First-principles data

PdNiGeSi in Pmn21 | DFT (PBE) (remark: doubtful: it includes the strain energy of another functional's geometry) | energy of formation -0.39 eV per atom
GaIn2Sc3N6 in R3 | r2SCAN+D3(BJ) | energy of formation -1.12 eV per atom
ScB2N3 in C2/m | DFT-LDA (remark: doubtful: it includes the strain energy of another functional's geometry) | energy of formation -1.65 eV per atom
ordered Sn0.25Si0.75O2 in C2 | PBE+D3 (remark: doubtful: it includes the strain energy of another functional's geometry) | energy of formation -2.46 eV per atom
MoNbW2Ge2Si6 in Pm | PET-MAD-S 1.6 (machine-learned potential) | energy of formation -0.28 eV per atom
NiCo2Si6 in P-3m1 | DFT-LDA | energy of formation -0.60 eV per atom
tetragonal thallium monosulfide in I4/mcm | optB86b-vdW (remark: doubtful: it includes the strain energy of another functional's geometry) | energy of formation -0.32 eV per atom [expt.: formation enthalpy = -52.72 kJ/mol (298 K)]
GaAl7Te4Se4 in R3m | PBE+D4 (remark: doubtful: it includes the strain energy of another functional's geometry) | energy of formation -0.43 eV per atom